Computed values

- low-cristobalite SiO₂ (101) facet terminated by single silanols at 4.9/nm², C atom (in C12H29HfO4; bonded to 3 H and C; one of 8 alike) of reacted Hf(OiPr)4 (turned into C12H29HfO4 (with H from the slab, on O)), 0.61 nm⁻² coverage: HSE06 ΔSCF on r2SCAN+rVV10 geometries (remark: its lab check passed, but had no case like this; other products may be lower) C 1s core-level binding energy (CLBE, from the surface's pre-adsorption vacuum level, aligned to one measured peak) 289.88 eV
- Pt5AgSi in P4/mmm: RPBE lattice parameter a 3.9879 angstrom, c lattice constant 7.1805 angstrom
- Ti-substituted Pca2₁ ZrO₂, 12.5% of cation sites, zero pressure, one Zr₂₈Ti₄O₆₄ SQS: LDA (remark: not checked against measurements; uncertain, as one strain is very soft) bulk modulus (Voigt–Reuss–Hill average) 204 GPa, VRH shear modulus 105 GPa
- amorphous In-Ga-Zn-O (In:Ga:Zn = 1:4:1), O atom (bonded to 1 In and 2 Ga; to 1 In, 2 Ga and 1 Zn without the defect; 3.48 Å from the defect) at interstitial H (charge +1; as a hydroxyl; nearest metals In at 2.4 Å, Ga at 2.5 Å, Ga at 2.6 Å, Ga at 2.8 Å and Ga at 3.0 Å): LAK on r2SCAN geometries (remark: such values missed their lab check; a learned potential made the glass) nuclear quadrupole coupling constant C_Q of ¹⁷O 5.26 MHz
- an isolated pair of neutral Pd and Pb atoms, lowest electronic state found, head-on collision, by centre-of-mass energy: scalar-relativistic r2SCAN (remark: not checked against measurements; lacks spin-orbit coupling, which matters here) turning-point distance for a collision energy of 1 eV 1.968 angstrom, turning-point distance for a collision energy of 3 eV 1.892 angstrom, turning-point distance for a collision energy of 10 eV 1.737 angstrom, turning-point distance for a collision energy of 30 eV 1.534 angstrom, turning-point distance for a collision energy of 100 eV 1.267 angstrom
- HBr on clean CoSi₂(111) with a Si-Co-Si trilayer termination, molecular adsorption, coverage 0.91 nm⁻²: r2SCAN+rVV10 (remark: at best metastable, as a reacted form is lower in r2SCAN+rVV10) smallest interatomic distance between non-bonded adsorbate H and surface Co atoms 2.66 angstrom, maximum change in Br–H bond length upon adsorption 0.025 angstrom
- H-covered Si(001)-2×1 with rebonded SB steps, reaction H(g) + H* → H2(g) (abstraction by a radical) at a surface Si atom that is rebonded to a step, 4.73 nm² cell: HSE06-D3(BJ)//r2SCAN+rVV10 (remark: not checked against measurements) energy change on going from the separated reactants to the separated products -1.08 eV, E_rxn with the gaseous product still adsorbed, relative to the separated reactants -1.12 eV, energy required to desorb the gaseous product 0.04 eV
- a-Si₃N₄ slab terminated by NH₂ (4.3 nm⁻²) and NH (4.3 nm⁻²), H2 adsorbed on a full inhibitor layer of 1,2,4-triazole (bound by triazole + NH2* → C2H2N3* + NH3; 3.4 per nm²), 1.16 nm² surface unit cell: optB88-vdW//r2SCAN+rVV10 (remark: r2SCAN+rVV10 missed its lab check on layers' densities and losses; one patch of a glass that a learned potential made; the slab has a lower form) energy change on adsorption of the intact molecule (negative if bound) -0.14 eV
- SiCl₂CH₃* on Ni(111): rev-vdW-DF2 Bader charge on the adsorbate (net) 0.00 e, work function change upon adsorption at one adsorbate per 0.85 nm² -0.49 eV, largest harmonic frequency of the adsorbed species 3033 cm^-1
- corundum (aluminium oxide), Si–Si complex (Si_Al–Si_Al), charge state -2: r2SCAN (remark: such values missed their lab check) initial-state contribution to the O 1s XPS binding-energy shift from the pristine crystal, averaged over 3 atoms 1.8 Å from the defect centre -0.22 eV, initial-state contribution to the O 1s XPS binding-energy shift from the pristine crystal, averaged over 3 atoms 2.4 Å from the defect centre -0.45 eV, initial-state contribution to the O 1s XPS binding-energy shift from the pristine crystal, averaged over 3 atoms 3.4 Å from the defect centre -2.18 eV, initial-state contribution to the O 1s XPS binding-energy shift from the pristine crystal, averaged over 3 atoms 4.2 Å from the defect centre -0.70 eV
- amorphous In-Ga-Zn-O (In:Ga:Zn = 5:1:3), O atom (neighbours Ga at 1.86 Å (which has 4 O), In at 2.10 Å (5 O), In at 2.27 Å (6 O); 2.73 Å from the defect) at an O vacancy (charge +2; the missing O was bonded to 1 In, 1 Ga and 2 Zn; nearest metals Zn at 2.0 Å, Zn at 2.3 Å, In at 2.6 Å, Ga at 2.9 Å and Ga at 3.2 Å): LAK ΔSCF on r2SCAN geometries (remark: not checked against measurements; a learned potential made the glass; includes a lasting rearrangement of the glass; without the cell's charged background, about 0.2 eV higher per unit of positive charge) core-electron binding energy shift ΔCEBE of O 1s from the O mean in the defect-free film -0.12 eV
- amorphous InGaZnO₄, H atom (neighbours Ga at 1.62 Å (which has 3 O), In at 2.21 Å (5 O); nearest O at 2.58 and 2.96 Å) at an O vacancy holding two H (charge +2; as one H on metal and a hydroxyl; the missing O was bonded to 2 In and 1 Ga; nearest metals Ga at 1.8 Å, In at 2.1 Å, In at 3.0 Å, Ga at 3.7 Å and Ga at 3.7 Å): HSE06 on r2SCAN geometries (remark: such values missed their lab check, which had only other elements; a learned potential made the glass) NQCC C_Q for ²H 0.061 MHz, quadrupolar asymmetry 0.35
- lone Al ad-atom on Cu(111), before reaction with the surface: RPBE (remark: the same calculation in r2SCAN+rVV10 missed its lab check) adatom binding energy Eb, free-atom reference (positive = bound) 2.64 eV
- clean Pt(111), HfCl4 adsorbed on a full inhibitor layer of bis(dimethylamino)dimethylsilane (bound by SiMe2(NMe2)2 → SiC6H17N2* + ½ H2; 1.2 per nm²), less one molecule per cell,, A = 1.67 nm², P = 10 Pa: transition-state theory on r2SCAN+rVV10 (remark: not checked against measurements; a better pose may have been missed; with estimated vibrations) base-10 logarithm of the equilibrium fractional coverage of the intact adsorbate at 250 °C, without reactions 0.0
- amorphous oxide of In and Ga in the atomic ratio 1:2, Ga atom (bonded to 4 O; 2.44 Å from the defect) at interstitial H (charge +1; as a hydroxyl; nearest metals Ga at 2.4 Å, In at 2.5 Å, Ga at 2.6 Å, In at 2.7 Å and Ga at 2.8 Å): HSE06 on r2SCAN geometries (remark: such values missed their lab check; a learned potential made the glass) ⁷¹Ga NMR quadrupolar coupling parameter C_Q -8.0 MHz
- decomposition of surface-bound Mo(C₂H₅)Br₃ to surface-bound Mo(C₂H₄)Br₃ and hydrogen adatom on Mo(110): optB88-vdW//rev-vdW-DF2 (remark: the same calculation in rev-vdW-DF2 missed its lab check) forward activation barrier from the adsorbed reactant 0.68 eV
- gas-phase reaction SiMe3(OiPr) → SiMe3(OH) + propene: ωB97M(2)//PBE0-D3(BJ) (remark: not checked against measurements) Δ‡H at 298 K (one step) 259.9 kJ mol⁻¹
- Ga-substituted Si₃Ge (P-4m2, 12.5% of the Ge sublattice, dopant concentration 1.5×10²¹ cm⁻³), ordered alloy, periodic dopants in charge state q = 0, undoped lattice parameters from r2SCAN: r2SCAN (remark: not checked against measurements) spin-orbit correction to the Fermi level's depth below the valence band maximum of the undoped host with rigid bands at the same hole density 0.037 eV
- atomic I adlayer on Al-terminated NiAl(100), 1.0 nm² surface supercell: rev-vdW-DF2 (remark: not checked against measurements) ΔEf per adsorbate at 7.0 nm^-2 vs. I2(g), mean -2.03 eV, ΔEf per adsorbate at 8.0 nm^-2 vs. I2(g), mean -1.77 eV, ΔEf per adsorbate at 9.0 nm^-2 vs. I2(g), mean -1.53 eV
- rutile TiO₂ with 2 Ti replaced by Al and 1 oxygen vacancy in a supercell of 16 formula units, most stable configuration found, (110)-oriented film, +1% in-plane biaxial strain, Cm symmetry: PBEsol (remark: not checked against measurements; the rutile cell can't hold a distortion that may lower it; for one orientation of the dopants) softest optical mode frequency at Γ (47 atoms per cell, LO-TO splitting not included) 67 cm^-1, Gamma-point frequency of the top optical branch (47-atom cell, nonanalytic term omitted) 875 cm^-1
- the reaction MoF6* + SiH3* → MoF5* + SiH3F* on Si-terminated tetragonal MoSi2(112): harmonic transition-state theory on r2SCAN+rVV10//rev-vdW-DF2 (remark: the same calculation in rev-vdW-DF2 missed its lab check on barriers; the saddle is only one stage's, and another may be higher; DFT didn't follow the whole path) log₁₀(k1/s⁻¹), forward step, per site with θ = 1 for each adsorbed reactant, T = 200 °C -7.5, log₁₀(k1/s⁻¹), forward step, per site with θ = 1 for each adsorbed reactant, T = 300 °C -4.1, log₁₀(k1/s⁻¹), forward step, per site with θ = 1 for each adsorbed reactant, T = 400 °C -1.7, log10 of the backward rate constant in site⁻¹ s⁻¹ at 300 °C and unit coverages -4.9
- free-standing (100) slab of monoclinic (P21/c) ZrO₂ with 6 cation layers, HF coverage of 2 per 28 Å² on each side: r2SCAN+rVV10 (remark: not checked against measurements; sensitive to the arrangement of H; the k-mesh can miss a band edge) Eea relative to the bulk conduction-band edge (mean of both sides) 3.79 eV
- clean Ru(0001), N atom (in C2H6N; bonded to 2 C, and to 2 Ru of the surface) of the adsorbed product of the step Ta(NMe2)5 → Ta(NMe2)4* + NMe2*, 0.99 nm⁻² coverage: r2SCAN ΔSCF on r2SCAN+rVV10 geometries (remark: its lab check passed, but had no case like this; the product may have lower forms) BE(N 1s) relative to the Fermi edge with single-line experimental calibration 398.58 eV
- gas-phase dissociative ionization e⁻ + SiMe(OEt)2 → SiMe(OEt) + OEt⁺ (rearranged) + 2 e⁻: CCSD(T)//ωB97X-D3(BJ) (remark: not checked against measurements) thermodynamic threshold energy at 0 K 9.66 eV
- ionization equilibrium C₇H₆O₂ ⇌ H⁺ + C₇H₅O₂⁻ (aqueous), ligand, in any protonation state: benzoate: DLPNO-CCSD(T)/CBS//B3LYP-D4 plus ωB97M-V/SMD solvation with no outer waters and a literature proton hydration energy (remark: the same calculation in ωB97M-V/SMD missed its lab check; the method's mean absolute error on like measurements is 3.2 log units) dissociation constant (pKa, 25 °C) 7.5
- polar Pca2₁ phase of ZrO₂ with 12.5 cat.% La and compensating vacancies on 3.12% of O sites, (001) thin film under 0% epitaxial strain, equal biaxial, one Zr₂₈La₄O₆₂ SQS supercell, single-domain, Cartesian 1 along the longest lattice vector of the polar cell, 3 along +P with fluorite as the zero of polarization: r2SCAN (remark: not checked against measurements; the polar phase is strongly distorted) stiffness matrix element C44 65 GPa, stiffness matrix element C55 54 GPa, stiffness matrix element C66 73 GPa
- amorphous In-Ga-Zn-O (In:Ga:Zn = 1:3:2), Zn atom (neighbours O at 1.89, 1.97 and 2.01 Å; nearest metal In at 2.77 Å; 4.78 Å from the defect) with the most spin in its sphere at an O vacancy holding one H (charge 0; as H on metal; the missing O was bonded to 1 In, 1 Ga and 2 Zn; nearest metals Ga at 1.6 Å, Zn at 1.9 Å, In at 2.6 Å, Zn at 2.6 Å and Zn at 3.6 Å): r2SCAN (remark: a learned potential made the glass; it may ionize in a larger cell; this form is never the stable one in HSE06) local s spin magnetization inside the PAW sphere 0.083 electrons, l = 1 projected spin population in the atom's PAW augmentation sphere 0.063 electrons, d spin density integrated over the atom's PAW sphere 0.002 electrons
- bare Rh(111), Si atom (in Cl3Si; bonded to 3 Cl, and to Rh of the surface) of reacted SiCl4 (split into Cl3Si (on Rh) and Cl (on Rh)), coverage 1.01 per nm²: RPBE ΔSCF on r2SCAN+rVV10 geometries (remark: its lab check passed, but had no case like this; other products may be lower) BE(Si 2p3/2) relative to the Fermi edge with single-line experimental calibration 101.37 eV
- polar Pca2₁ phase of ZrO₂ with 6.25 cat.% Y and compensating vacancies on 1.56% of O sites, (111) film, in-plane biaxial strain -2%, a single quasi-random Zr₃₀Y₂O₆₃ configuration: r2SCAN+rVV10 mass per unit volume 6.069 g cm⁻³, effective frequency of the polar phonons 308 cm^-1
- gas-phase dipolar dissociation e⁻ + Mo(CO)₂(N₂) → Mo(CO)(N₂)⁻ + CO⁺ + e⁻: ωB97M-V//ωB97X-D3(BJ) (remark: not checked against measurements; the double hybrid and the other functionals disagree; a ground state's spin is unsure; spin-contaminated) thermodynamic threshold energy at 0 K 15.49 eV
- a-GeS₂, one H2 molecule, most favorable site in one cell, center to nearest glass atom 3.29 Å before insertion, shortest contact after insertion 3.15 Å for H–S, no thermal motion: r2SCAN+rVV10 (remark: a learned potential made the glass) atoms-in-molecules (AIM) net molecular charge -0.01 e, molecular bond distance d_mol 0.748 angstrom, maximum displacement magnitude among the glass matrix atoms 0.09 angstrom, strain energy E_strain of the host glass 0.00 eV
- amorphous Si₂N₂O surface terminated with 1.7 NH₂, 3.4 OH and 3.4 NH groups per nm², reaction N-H* + PCl3 → N-PCl2* + HCl, A = 1.18 nm², P = 10 Pa: transition-state theory on optB88-vdW//r2SCAN+rVV10 (remark: not checked against measurements; its edge-sharing tetrahedra may be unusually reactive; one patch of a glass that a learned potential made; the adsorbed by-product has given its proton to another atom; the slab has a lower form) Arrhenius activation energy for desorption of the gaseous product at 250 °C 0.62 eV, decadic logarithm of the rate constant for release of the gaseous product from the surface in s⁻¹ at 250 °C 10.5